First-principles data

ordered Hf₀.₅Zr₀.₅N (P6̄m2, no. 187) by PBEsol → formation energy per atom -1.89 eV/atom
Cs₄CdAsP (R3m, no. 160) by r2SCAN → formation energy per atom -0.52 eV/atom
InS (Fm-3m) by PBE → formation energy per atom -0.40 eV/atom; vs expt.: InS (Pnnm): formation enthalpy = -138.1 kJ/mol (298.15 K)
zinc blende SiC by LDA → formation energy per atom -0.27 eV/atom; vs expt.: formation enthalpy = -62.7 kJ/mol (3C, 298 K)
Nb₂O₅ (I4/mmm, no. 139) by PBE → formation energy per atom -2.59 eV/atom; vs expt.: Nb2O5 (phase not stated): formation enthalpy = -1910 kJ/mol (298 K)
ordered InP₀.₂₅Sb₀.₇₅ (P4̄m2, no. 115) by PBEsol → formation energy per atom -0.08 eV/atom
ordered Hg₀.₅Zn₀.₅SnO₂ (P4/nmm, no. 129) by PBE+D3(BJ) → formation energy per atom -0.93 eV/atom
In₅Al₂PAs₆ (Imm2, no. 44) by PET-OMAD-S+D3(BJ) (machine-learned potential) → formation energy per atom -0.19 eV/atom
Ni₃AuCu₂Sn₂ (Pm, no. 6) by revPBE → formation energy per atom -0.02 eV/atom
rutile HfO₂ by PBEsol (remark: doubtful: it includes the strain energy of another functional's geometry) → formation energy per atom -3.57 eV/atom; vs expt.: HfO2 (monoclinic, P21/c): formation enthalpy = -1145 kJ/mol
LuTaO₄ (P1, no. 1) by MACE-MPA-0 (machine-learned potential) → formation energy per atom -3.41 eV/atom
AgAuSb (P4/nmm, no. 129) by WC (remark: doubtful: it includes the strain energy of another functional's geometry) → formation energy per atom 0.29 eV/atom